First-principles data

| formula | space group | functional | DOS near EF (about ±0.4 eV) [states/eV per atom] |
|---|---|---|---|
| Hf2 N6 Ta1 Zr3 | P3m1, no. 156 | AM05 | 0.280 |